DFT results

Crystal & System & Functional & Remark & Relaxation volume (charge +1, Fermi level at the valence band top) [Å³] & Relaxation volume (charge +1, Fermi level at the conduction band bottom) [Å³] & Slope of the formation energy with tensile biaxial strain in the (001) plane (charge +1, Fermi level at the valence band top) [meV/%] & Slope of the formation energy with tensile strain under uniaxial stress along [110] (charge +1, Fermi level at the valence band top) [meV/%] \\
\hline
cadmium telluride & Sn at the Cd position (Sn$_\text{Cd}$), minimum-energy configuration at every charge state & r2SCAN & not checked against measurements & 16.9 & 29.7 & -28 & -14 \\